{"compound": "CuCo2O4", "space_group": "Imma", "method": "r2SCAN+U", "remark": "may be too low, without LO-TO splitting", "phonon cutoff frequency [cm^-1]": 669}
{"compound": "GeTe2F12", "space_group": "Pnnm", "method": "r2SCAN+rVV10", "phonon cutoff frequency [cm^-1]": 703, "highest LO phonon frequency at Γ [cm^-1]": 701, "average phonon frequency ⟨ω⟩ [cm^-1]": 298, "Debye temperature from the mean phonon frequency [K]": 572, "widest phononic band gap [cm^-1]": 56, "phonon zero-point energy EZP [meV/atom]": 55.5}
{"compound": "orthorhombic chromous oxide", "space_group": "Cccm, No. 66", "method": "r2SCAN+U", "phonon cutoff frequency [cm^-1]": 700, "highest LO phonon frequency at Γ [cm^-1]": 698, "average phonon frequency ⟨ω⟩ [cm^-1]": 354, "Debye temperature from the mean phonon frequency [K]": 679, "widest phononic band gap [cm^-1]": 20, "phonon zero-point energy EZP [meV/atom]": 65.8}
{"compound": "hexagonal TiPdGe", "space_group": "P-62m, No. 189", "method": "r²SCAN", "phonon cutoff frequency [cm^-1]": 284, "average phonon frequency ⟨ω⟩ [cm^-1]": 174, "Debye temperature from the mean phonon frequency [K]": 333, "widest phononic band gap [cm^-1]": 0, "phonon zero-point energy EZP [meV/atom]": 32.3, "constant-volume specific heat capacity at 298 K [J/(g K)]": 0.309}
{"compound": "tetragonal SmMg2H7", "space_group": "P4_12_12, No. 92", "method": "r²SCAN", "phonon cutoff frequency [cm^-1]": 1372, "highest LO phonon frequency at Γ [cm^-1]": 1372, "average phonon frequency ⟨ω⟩ [cm^-1]": 752, "Debye temperature from the mean phonon frequency [K]": 1442, "widest phononic band gap [cm^-1]": 39, "phonon zero-point energy EZP [meV/atom]": 139.8}
{"compound": "monoclinic C9H9Br2CuN2", "space_group": "C2/m, No. 12", "method": "r2SCAN+rVV10", "phonon cutoff frequency [cm^-1]": 3202, "average phonon frequency ⟨ω⟩ [cm^-1]": 1063, "Debye temperature from the mean phonon frequency [K]": 2040, "widest phononic band gap [cm^-1]": 1382, "phonon zero-point energy EZP [meV/atom]": 197.8, "constant-volume specific heat capacity at 298 K [J/(g K)]": 0.640}
{"compound": "cubic V2Co21B6", "space_group": "Fm-3m, No. 225", "method": "r²SCAN", "phonon cutoff frequency [cm^-1]": 594, "average phonon frequency ⟨ω⟩ [cm^-1]": 290, "Debye temperature from the mean phonon frequency [K]": 556, "widest phononic band gap [cm^-1]": 148, "phonon zero-point energy EZP [meV/atom]": 53.9, "constant-volume specific heat capacity at 298 K [J/(g K)]": 0.431}
{"compound": "tetragonal aluminium orthovanadate", "space_group": "I-4, No. 82", "method": "r²SCAN", "phonon cutoff frequency [cm^-1]": 1076, "highest LO phonon frequency at Γ [cm^-1]": 1075, "average phonon frequency ⟨ω⟩ [cm^-1]": 448, "Debye temperature from the mean phonon frequency [K]": 860, "widest phononic band gap [cm^-1]": 314, "phonon zero-point energy EZP [meV/atom]": 83.4}
{"compound": "Ag2CdGeTe3Se", "space_group": "Cm", "method": "r2SCAN+rVV10", "remark": "may be too low, without LO-TO splitting", "phonon cutoff frequency [cm^-1]": 252}
{"compound": "monoclinic KHoP4O12", "space_group": "C2/c, No. 15", "method": "r²SCAN", "phonon cutoff frequency [cm^-1]": 1359, "average phonon frequency ⟨ω⟩ [cm^-1]": 510, "Debye temperature from the mean phonon frequency [K]": 978, "widest phononic band gap [cm^-1]": 98, "phonon zero-point energy EZP [meV/atom]": 94.8, "constant-volume specific heat capacity at 298 K [J/(g K)]": 0.554}
{"compound": "cubic TiFeRuSn", "space_group": "F-43m, No. 216", "method": "r²SCAN", "remark": "may be too low, without LO-TO splitting", "phonon cutoff frequency [cm^-1]": 301}
{"compound": "triclinic KMnCl3·2H2O", "space_group": "P-1, No. 2", "method": "r2SCAN+U", "phonon cutoff frequency [cm^-1]": 3591, "highest LO phonon frequency at Γ [cm^-1]": 3591, "average phonon frequency ⟨ω⟩ [cm^-1]": 730, "Debye temperature from the mean phonon frequency [K]": 1401, "widest phononic band gap [cm^-1]": 1814, "phonon zero-point energy EZP [meV/atom]": 135.8}